First-principles data

Within r2SCAN-D4//ωB97X-D3(BJ), the gas-phase dissociative electron attachment e⁻ + AlEt → Al + C2H5⁻ (remark: not checked against measurements) is found to have a thermochemical threshold energy at 0 K of 2.92 eV.